Computed values

Within r2SCAN+rVV10, Y_Hf–V_O complex at the 180° (100) domain wall in orthorhombic Pca2_1 HfO₂ (defect complex of charge +1 at (0.5, 0, 0.5) and (0.25, -0.25, 0.75) in the paraelectric parent cell, 3-coordinated O site, one per 51 Å² of wall, tetragonal pattern unreversed, polar layers unshifted, oxygen staying within its cation tetrahedron as the wall advances) (remark: not checked against measurements; the wall slides freely from some places; the fixed cell favours places midway through a step; depends on the cell's width; a well on the path isn't counted; uncorrected for its images' field, which can attract the wall) is found to have an overall migration barrier of the domain wall past the defect in the easier direction of 0.924 eV and a largest overall uphill energy for the domain wall to get past the defect, harder of the two directions of 1.078 eV. Within r2SCAN+rVV10//rev-vdW-DF2, the bond scission of adsorbed CNC(CH₃)NCHO that gives CHNC(CH₃)NC* and O* on iridium (111) (remark: the same calculation in rev-vdW-DF2 missed its lab check) is found to have an activation energy (Ea) relative to the adsorbed reactant state of 1.13 eV. Within HSE06-D3//r2SCAN+rVV10, tricarbonyl(1,3-cyclohexadiene)ruthenium adsorbed on amorphous SiO2 with 4.1 Si-CH3 per nm² (coverage 0.69 per nm², intact) (remark: not checked against measurements; one small patch, and a learned potential made the glass) is found to have an adsorption energy (negative if bound) of -0.70 eV. Within scalar-relativistic r2SCAN, a two-atom system of uncharged S and Pb in free space (lowest-lying state found, rV(r)/(Z_1Z_2) in atomic units) (remark: not checked against measurements) is found to have a screening function φ(0.7 Å) of 0.0239, a screening function φ(0.8 Å) of 0.0166 and a screening function φ(0.9 Å) of 0.0116. Within LAK on r2SCAN geometries, an O atom (bonded to 1 In and 2 Ga at 1.84 to 2.11 Å) in low-density non-crystalline InGaZnO₄ (mass density 4.75 g/cm³) (undefected host, quenched structure no. 2) (remark: such values missed their lab check; a learned potential made the glass) is found to have a ¹⁷O quadrupole coupling C_Q (eQV_zz/h) of 4.43 MHz. The band of the Si-H stretch of SiH bonded to three Si (one mode per cell) at the reacting site after the step AsH3(g) → AsH2* + H* (at the two atoms of one dimer (bare Si and bare Si)) on clean Si(001)-2×1 (2.4 nm² cell) was studied in DFT (PBEsol) (remark: the product may have lower forms), where its average length of the stretching bonds equals 1.506 Å. The reaction SiH4(g) + H* → SiH3* + H2(g) (exchange with a surface group; the two bonds swap partners) at a surface Ge atom next to Ge on Si(001)-(2×1)-H surface (cell cross-section 2.36 nm² parallel to the surface) was studied in rev-vdW-DF2//r2SCAN+rVV10 (remark: not checked against measurements), where its adsorption energy before reaction, E(adsorbed) − E(separated) equals -0.19 eV, its E(separated products) − E(separated reactants) equals -0.33 eV, its E_rxn with the gaseous product still adsorbed, relative to the separated reactants equals -0.36 eV and its energy of desorption of the gaseous product equals 0.03 eV. Within DFT (r2SCAN), an O atom (bonded to 4 In; 2.85 Å from the defect) at an O vacancy (charge +2; the missing O was bonded to 2 In and 1 Zn; nearest metals In at 2.1 Å, Zn at 2.2 Å, In at 2.6 Å, In at 3.3 Å and In at 3.4 Å) in amorphous multicomponent oxide with In, Ga and Zn cations in a mole ratio of 10:1:1 (remark: such values missed their lab check; a learned potential made the glass; the sign means little, as η is near 1) is found to have a ¹⁷O quadrupole coupling C_Q (eQV_zz/h) of -1.06 MHz and a quadrupole asymmetry parameter η of 0.90.